DFT results

Q: What does HSE06 give for O_i in amorphous InGaZnO4 with a low mass density of 5.53 g/cm³ (site geometry at q = 0: peroxide, O(1)–Zn 1.96 Å, O(1)–In 2.13 Å, O(2)–In 2.18, 2.24, 2.33 Å) (remark: a learned potential made the glass; not checked against measurements, and a related check on crystals missed; the RPA puts such levels lower in energy; one site in one model; includes a lasting rearrangement of the glass)?
A: The E_CBM - E(0/-2) is 0.71 eV.